Formula, Space group, Case, Theory, Remark, Electronic density of states near the Fermi level (within about 0.2 eV) [states/eV per atom]
Bi3Se4, R-3m, -3% equibiaxial strain in (0001), HSE06+D3(BJ), "doubtful: the k-mesh, or the interpolation on it, may be too coarse", 0.292
Zn3PdGa3Sn2, P-62m, -, DFT (PBEsol), doubtful, 0.376